DFT results

Formula & Space group & System & Theory & Remark & Highest zone-center phonon [cm⁻¹] \\
\hline
tetragonal Ir2LiZr & P4/mmm, No. 123 & - & DFT-PBEsol & without LO-TO splitting & 471 \\
rhombohedral sodium gallate & R-3m, No. 166 & ε_biax = +2% in the (0001) plane & DFT-HSE06 & without LO-TO splitting & 566 \\